Simulation summary

Task: estimate the DFT (r2SCAN) result for an H atom (neighbours Zn at 1.74 Å (which has 4 O), In at 1.89 Å (4 O); nearest O at 2.73 and 2.82 Å) at an O vacancy holding one H (charge +1; as H on metal; the missing O was bonded to 2 In and 2 Zn; nearest metals In at 2.1 Å, Zn at 2.2 Å, Zn at 2.6 Å, In at 2.6 Å and Zn at 3.3 Å) in amorphous ternary oxide containing indium and zinc in a mole ratio of 2 to 1 (remark: such values missed their lab check, which had only other elements; a learned potential made the glass).
Answer: quadrupole coupling C_Q of ²H 0.063 MHz and field-gradient asymmetry η 0.16

Task: estimate the B2GP-PLYP-D3(BJ)//ωB97X-D3(BJ) result for the gas-phase dissociative electron attachment e⁻ + HfCp2(OH)2 → HfCp(OH)2 + Cp⁻ (remark: not checked against measurements).
Answer: thermochemical threshold energy at 0 K 2.00 eV

Task: estimate the DD-RSH-CAM result for a Feᵢ center in zinc blende gallium monoarsenide.
Answer: distance from the Fe atom to its nearest neighbour, As (charge +2) 2.51 Å and distance from the Fe atom to its nearest neighbour, Ga (charge +1) 2.56 Å

Task: estimate the DFT (r2SCAN) result for F_O in low-density a-InGaZnO₄ (5.24 g/cm³) (n-type limit (E_F at the CBM), chemical potentials set by ½F₂ and ½O₂, original first shell of the O site: Zn at 2.00 Å, In at 2.04 and 2.05 Å) (remark: a learned potential made the glass; not checked against measurements; one site in one model).
Answer: formation energy (charge +1) -1.34 eV